First-principles data

With r2SCAN+rVV10, we obtain for a wurtzite-structured Al0.67Sc0.33N(0001) thin film with boron-terminated TiB2(0001) top and bottom electrodes shorted together (8 cation planes thick, ordered alloy with zigzag chains of the rarer cation, AlB2-type TiB2 strained to fit the film, abrupt single-domain model, at the interface that the polarization points away from) (remark: not checked against measurements; the electrode is strained by up to 6.8%; an electrode reconstructed) a N_contacts/A for N(film)–B(electrode) of 10.9 per nm², a shortest N(film)–B(electrode) distance of 1.49 Å, an interatomic distance averaged over N(film)···B(electrode) contacts of 1.54 Å, a N_contacts/A for Sc(film)–B(electrode) of 14.5 per nm², a shortest Sc(film)–B(electrode) distance of 2.56 Å and an interatomic distance averaged over Sc(film)···B(electrode) contacts of 2.72 Å.